amorphous hydrogenated silicon carbonitride (a-SiCN:H) containing 39 at.% hydrogen (Si₃₆N₂₂C₂₈H₅₄ model), one Cl2 molecule, lowest-energy interstitial site of one cell, centre 2.8 Å from the nearest pristine host atom, shortest contact with the host Cl···N 2.21 Å
functional: r²SCAN+rVV10
remark: not checked against measurements; the glass is a bond-switching model; for the intact gas, which may also react with the glass; the gas is partly an ion, which semilocal DFT favours
dissolution energy (referenced to the free gas, negative if favorable): -0.99 eV
zero-point energy (ZPE) contribution to the energy of solution: 0.02 eV

gaseous SnCl2(NHMe2), name: dichloro(dimethylamine)tin
functional: r²SCAN-D4//ωB97X-D3(BJ)
remark: not checked against measurements
vertical ionisation energy (VIE): 8.72 eV
first adiabatic ionization energy: 8.35 eV
EA_ad: 0.78 eV
vertical detachment energy of the anion: 2.07 eV

a free-standing (101) film of 16 cation layers cut from polar orthorhombic (Pca21) Hf0.5Zr0.5O2, polar axis c, Hf and Zr in alternate planes, bare
functional: r²SCAN+rVV10
remark: not checked against measurements; it may have no barrier to the lower form; only metastable
average bond length d_avg in cation layer 7 counted from the face on the positive side of the polarization: 2.127 Å
average bond length d_avg in cation layer 8 counted from the face on the positive side of the polarization: 2.127 Å
average bond length d_avg in cation layer 9 counted from the face on the positive side of the polarization: 2.127 Å
average bond length d_avg in cation layer 10 counted from the face on the positive side of the polarization: 2.127 Å
average bond length d_avg in cation layer 11 counted from the face on the positive side of the polarization: 2.127 Å
average bond length d_avg in cation layer 12 counted from the face on the positive side of the polarization: 2.125 Å

single-layer SnS sheet with the SnS-type lattice, at +4% strain along the armchair axis with the other axis held, uniform polarization reversal at fixed lattice
functional: PBEsol
remark: not checked against measurements
transition barrier between opposite polarization states: 29.89 meV per 4-atom cell